DFT results

Crystal & Symmetry & Case & Method & Ionisation energy [eV] \\
\hline
CdSnWO6 & P42nm & (100) surface, 4.8 Å film & GAM & 7.17 \\